Within DFT-r2SCAN, PdGa2O3 (P21) is found to have a ρ of 7.12 g/cm^3, an energy relative to competing phases of 60 meV atom⁻¹, an energy of cohesion of 4.73 eV per atom and a DOS at EF of 0.22 per eV per atom.